When Zr2WGe2Si4 (C222) is calculated with r2SCAN, the intrinsic resistivity at 300 K is 20.0 μΩ cm.

We ran PBEsol on tetragonal ScRhGa₅ (P4/mmm, #123) and found that its intrinsic resistivity at 300 K is 16.6 μΩ cm.

When orthorhombic ordered V₃W₀.₅Mo₀.₅ (Amm2, #38) is calculated with PBEsol, the intrinsic resistivity at 300 K is 19.6 μΩ cm.

We ran PBEsol on MgYLu2O (P4/mmm) and found that its intrinsic resistivity at 300 K is 30.1 μΩ cm.

When monoclinic Ti₂NbGeSi₅ (C2, #5) is calculated with PBEsol, the intrinsic resistivity at 300 K is 13.8 μΩ cm.

We ran PBEsol on cubic Ti₂NbPd (Fm3̄m, #225) and found that its intrinsic resistivity at 300 K is 36.4 μΩ cm.

We ran PBEsol on trigonal TaNb₃W₂C₃ (P3m1, #156) and found that its intrinsic resistivity at 300 K is 19.9 μΩ cm.

When tetragonal Ca₂MgY (P4mm, #99) is calculated with PBEsol, the intrinsic resistivity at 300 K is 90.7 μΩ cm.

We ran PBEsol on tetragonal Ca₂AgY (P4mm, #99) and found that its intrinsic resistivity at 300 K is 46.2 μΩ cm.

When cubic SrLaAgCu (F4̄3m, #216) (with the lattice vectors of CaLaAgCu) is calculated with r2SCAN, the intrinsic resistivity at 300 K is 28.2 μΩ cm.

When cubic W₆IrAl (Pm3̄, #200) is calculated with r2SCAN, the intrinsic resistivity at 300 K is 103.4 μΩ cm.

When tetragonal CaCuAl₆ (P4/mmm, #123) is calculated with r2SCAN, the intrinsic resistivity at 300 K is 11.8 μΩ cm.